Computed values

crystal & symmetry & system & functional & remark & result \\
\hline
Ti2VAu & P42/mmc & W substituting for Ti, 1 in 16 & HSE06 hybrid DFT & doubtful: it includes the strain energy of another functional's geometry & substitutional energy 0.9 eV \\
monoclinic ordered Mg0.2Cd0.4Hg0.4Te & Cm & Au_Hg center (site 1 of 2), site fraction 1/6 & HSE06 hybrid DFT & - & computed maximum bandgap in the neighbourhood of the Fermi energy 0.959 eV; computed E_LUMO − E_HOMO 0.000 eV \\
orthorhombic Cu9Ag & Cmmm & C_i^{×} center, 50-atom simulation cell & HSE06 hybrid DFT & - & DOS near EF (about ±0.4 eV) 0.218 states/eV per atom \\
(110)-oriented tetragonal Ag2PdY3 surface & P4/mmm & film 10.0 angstroms in thickness & optB88-vdW & - & E_vac − EF 3.5 eV \\
hexagonal Au3Co2Ti3 & P-62m & - & EAM (force field) & - & average volume per atom 16 Å3/atom \\
MgGa2GeO6 & C2/c & (100) surface, 8.3 Å film & HSEsol & - & computed bandgap 4.3 eV \\
WIr2Al8 & Immm & (001) surface, 16.5 Å film & HSE06 hybrid DFT & - & DOS near EF (about ±0.2 eV) 0.251 states/eV per atom \\
(100)-oriented orthorhombic Zn2MgSe2Te surface & Imm2 & film 4.1 angstroms in thickness & DFT-LDA & - & valence band maximum below the vacuum level 6.2 eV \\